Within r²SCAN, Pt3 Sc5 in P6_3/mcm, #193 is found to have a plasma frequency of 2.44 eV, a rms Fermi velocity of 2.22 ×10⁵ m/s, a resistivity times mean free path of 19.4 ×10⁻¹⁶ Ω m², a lowest plasma frequency of 2.00 eV, a highest plasma frequency of 3.13 eV and a resistivity times mean free path along best axis of 12.4 ×10⁻¹⁶ Ω m².
Within r²SCAN, Ni5 Pt6 Ta1 in Cmmm, #65 is found to have an energy of formation of -0.33 eV per atom.
Within r²SCAN, CdSe in Fm-3m is found to have a plasma frequency of 0.45 eV, a rms Fermi velocity of 2.62 ×10⁵ m/s and a resistivity times mean free path of 743 ×10⁻¹⁶ Ω m².
Pd2As in Amm2 was studied in r²SCAN, where its colour CIELAB (L*) equals 77, its colour CIELAB (a*) equals 4, its colour CIELAB (b*) equals 6 and its colour CIELAB (C*) equals 7.
Hf3 Mn4 Nb1 in Pmmm, #47 was studied in r²SCAN, where its electrons per atom (filled shells, Hf 5d) equals 3.2, its band centre from the Fermi level (filled shells, Hf 5d) equals -2.12 eV, its electrons per atom (filled shells, Nb 4d) equals 4.4, its band centre from the Fermi level (filled shells, Nb 4d) equals -2.30 eV, its electrons per atom (filled shells, Mn 3d) equals 5.8 and its band centre from the Fermi level (filled shells, Mn 3d) equals -2.10 eV.
Within r²SCAN, Ca1 Ga3 Sr2 Zn4 in P-4m2, #115 is found to have an interband ε2 (3 eV) of 12 and an interband ε2 (5 eV) of 4.7.
Nb3 Pt1 Ta6 in P2_1/m, #11 was studied in r²SCAN, where its nearest neighbours (Ta–Pt) equals 2.71 Å, its nearest neighbours (Ta–Nb) equals 2.78 Å and its nearest neighbours (Ta–Ta) equals 2.78 Å.
CsBa2SnS4 in Cmcm was studied in r2SCAN+rVV10, where its interband ε2 (0.5 eV) equals 0.00, its interband ε2 (0.75 eV) equals 0.00, its interband ε2 (1 eV) equals 0.00, its interband ε2 (1.25 eV) equals 0.00, its interband ε2 (1.5 eV) equals 0.00 and its interband ε2 (2 eV) equals 0.16.
Pu2Os3Si in R-3m was studied in r²SCAN, where its unscreened plasma energy of free electrons equals 3.48 eV, its least unscreened plasma energy over polarisations equals 3.16 eV, its lowest plasmon equals 17.65 eV, its plasmonic quality −ε1/ε2 at 633 nm equals 0.21, its sunlight absorbed by an opaque piece equals 36 % and its daylight through a 10 nm film equals 18 %.
Within r²SCAN, Ga1 Ru1 Sc1 Zr1 in P4mm, #99 is found to have an interband ε2 (3 eV) of 17 and an interband ε2 (5 eV) of 13.
Cl6 In1 La1 Pb1 in P-31c, #163 was studied in r2SCAN+rVV10, where its hole mass (in the ab plane) equals 1.6 m_e and its hole mass (along c) equals 23 m_e.
Ga3 Sn2 in R-3m, #166 was studied in r²SCAN, where its states at the Fermi level equals 0.45 per eV per atom.